Calculated properties

crystal & symmetry & functional & main component Vzz of the EFG tensor at Cl [×10²¹ V/m²] & Cl-site field-gradient asymmetry parameter & magnitude of CQ(Cl) [MHz] & highest Cl NQR frequency [MHz] \\
\hline
Rb2TiBr2Cl4 & I4/mmm & r2SCAN+rVV10 & 7.28 & 0.07 & 14.4 & 7.20 \\